Computed values

formula, space group, case, method, remark, result, experimental value
B2 AlCo, Pm-3m, +1.5% axial strain in the [110] direction, DFT-PBEsol, without LO-TO splitting, maximum zone-center phonon frequency (no LO-TO splitting) 346 cm-1, -
stishovite (SiO2), -, -, PET-OMAD-S (machine-learned potential), -, bulk modulus B 281 GPa, bulk modulus 302 GPa (stishovite)